Computed values

1. ZrBe [Cmcm]: DFT (r2SCAN) distance between nearest beryllium atoms 2.24 Å, nearest-neighbour bond length d(Zr–Be) 2.69 Å
2. Cs2Li2NbTe4 [C222]: r2SCAN+rVV10 nearest-neighbour bond length d(Nb–Te) 2.67 Å, nearest-neighbour bond length d(Li–Te) 2.78 Å, nearest-neighbour bond length d(Cs–Te) 3.91 Å
3. SrBeGe2O6 [C2/c]: DFT (r2SCAN) nearest-neighbour bond length d(Be–O) 1.60 Å, nearest-neighbour bond length d(Ge–O) 1.71 Å, nearest-neighbour bond length d(Sr–O) 2.43 Å
4. La6Bi3As2Se [C2/m]: r2SCAN+rVV10 nearest-neighbour bond length d(La–As) 3.08 Å, nearest-neighbour bond length d(La–Se) 3.15 Å, nearest-neighbour bond length d(La–Bi) 3.24 Å
5. MgNiFeO(PO4)2 [Pnma]: r2SCAN+U nearest-neighbour bond length d(P–O) 1.50 Å, nearest-neighbour bond length d(Fe–O) 1.88 Å, nearest-neighbour bond length d(Ni–O) 1.94 Å, nearest-neighbour bond length d(Mg–O) 2.07 Å
6. Tl3Mn2VF9 [P-3m1]: r2SCAN+U nearest-neighbour bond length d(V–F) 2.10 Å, nearest-neighbour bond length d(Mn–F) 2.12 Å, nearest-neighbour bond length d(Tl–F) 2.97 Å
7. Y3Ru3Ga [Cmcm]: DFT (r2SCAN) distance between nearest ruthenium atoms 2.45 Å, nearest-neighbour bond length d(Ru–Ga) 2.60 Å, nearest-neighbour bond length d(Y–Ru) 2.91 Å
8. Ca6Pd3Ag [P21/m]: DFT (r2SCAN) distance between nearest palladium atoms 2.82 Å, nearest-neighbour bond length d(Ca–Pd) 2.85 Å, nearest-neighbour bond length d(Pd–Ag) 2.86 Å
9. Y8Ge3PSe3 [R-3m]: r2SCAN+rVV10 nearest-neighbour bond length d(Y–P) 2.83 Å, nearest-neighbour bond length d(Y–Ge) 2.84 Å, nearest-neighbour bond length d(Y–Se) 2.94 Å
10. BaNi3Si2 [P63/mmc]: DFT (r2SCAN) nearest-neighbour bond length d(Ni–Si) 2.28 Å, distance between nearest nickel atoms 2.53 Å, nearest-neighbour bond length d(Ba–Si) 3.40 Å
11. C26H34N4 [P-1]: r2SCAN+rVV10 nearest-neighbour bond length d(C–H) 1.08 Å, distance between nearest carbon atoms 1.37 Å, nearest-neighbour bond length d(C–N) 1.45 Å
12. Cs3In2H4 [C2/c]: r2SCAN+rVV10 nearest-neighbour bond length d(In–H) 1.87 Å, nearest-neighbour bond length d(Cs–H) 2.88 Å
13. Ti3Pd4Zn2 [C2/m]: DFT (r2SCAN) nearest-neighbour bond length d(Pd–Zn) 2.68 Å, nearest-neighbour bond length d(Ti–Pd) 2.68 Å
14. Mn3In2I8 [C2/m]: r2SCAN+U+rVV10 nearest-neighbour bond length d(Mn–I) 2.89 Å, nearest-neighbour bond length d(In–I) 3.25 Å
15. Ba3Sr4Ag [P4/mmm]: DFT (r2SCAN) nearest-neighbour bond length d(Sr–Ag) 3.45 Å, distance between nearest strontium atoms 3.76 Å, distance between nearest barium atoms 4.08 Å
16. Y8ZnAs3Te4 [R-3m]: r2SCAN+rVV10 nearest-neighbour bond length d(Y–As) 2.86 Å, nearest-neighbour bond length d(Y–Zn) 2.86 Å, nearest-neighbour bond length d(Y–Te) 3.11 Å